a dielectric-dependent hybrid+SOC run on β-Al0.75Ga1.25O3/β-AlGaO3 heterojunction on a (001) β-AlGaO3 substrate (remark: this method failed a lab check: barrier for holes) finished: valence band lineup (β-Al0.75Ga1.25O3 measured from β-AlGaO3) = 0.0741 eV
r²SCAN+rVV10 with HSE06 band edges run on tetragonal BaTiO3(110)/orthorhombic ScAlN2(110) [wurtzite (10-10)] junction finished: valence band lineup (BaTiO3 measured from ScAlN2) = -2.50 eV, conduction band lineup (BaTiO3 measured from ScAlN2) = -3.42 eV
r²SCAN+rVV10 with HSE06 band edges run on cubic PtP2(100)/perovskite CaSnO3(010) junction finished: valence band lineup (PtP2 measured from CaSnO3) = 2.43 eV, conduction band lineup (PtP2 measured from CaSnO3) = -0.0170 eV
r²SCAN+rVV10 run on tetragonal Na2HgO2(110) covered by hexagonal MgB2(10-11) finished: shortest film–substrate distance = 1.42 angstrom, interfacial dipole energy = 0.745 eV
r²SCAN+rVV10 run on cuprite Cu2O(111) covered by monoclinic Co2Al9(101) (remark: this method failed a lab check: work of separation) finished: interfacial work of separation = 2.43 J m⁻²
r²SCAN+rVV10 run on orthorhombic Si2N2O(100) covered by cubic SrCl2(111), fit 3 finished: shortest film–substrate distance = 2.13 angstrom
r²SCAN+rVV10 run on Pm-3m TmAu(110) on P63/mmc Hf(10-10), fit 4 finished: interfacial work of separation = 2.94 J m⁻², shortest film–substrate distance = 2.70 angstrom, ΔΦ (TmAu relative to Hf) = -0.361 eV
HSE06+SOC run on In0.5Ga0.5Sb/In0.0625Al0.4375Ga0.5Sb heterojunction on a (001) In0.25Al0.75Sb substrate finished: conduction band lineup (In0.0625Al0.4375Ga0.5Sb measured from In0.5Ga0.5Sb) = 0.454 eV, valence band lineup (In0.5Ga0.5Sb measured from In0.0625Al0.4375Ga0.5Sb) = 0.184 eV, computed bandgap of In0.5Ga0.5Sb = 0.271 eV, computed bandgap of In0.0625Al0.4375Ga0.5Sb = 0.909 eV
r²SCAN+rVV10 with HSE06 band edges run on CaFI/HfS2 van der Waals heterostructure (remark: this method failed a lab check: barrier for holes) finished: valence band lineup (HfS2 measured from CaFI) = 0.156 eV
r²SCAN+rVV10 with HSE06 band edges run on InSe/GaSe van der Waals heterostructure finished: conduction band lineup (InSe measured from GaSe) = -0.701 eV
r²SCAN+rVV10 with HSE06 band edges run on cuprite Cu2O(110)/tetragonal GeO2(100) junction finished: valence band lineup (Cu2O measured from GeO2) = 3.32 eV, conduction band lineup (Cu2O measured from GeO2) = 1.52 eV
r²SCAN+rVV10 with HSE06 band edges run on Pn-3m Cu2O(111) on Pmc21 InGaN2(100) [wurtzite (11-20)] finished: valence band lineup (Cu2O measured from InGaN2) = 0.530 eV, conduction band lineup (Cu2O measured from InGaN2) = 0.888 eV